## Ta2VNi [P4/mmm]
r2SCAN results
volume: 14.9 Å³ per atom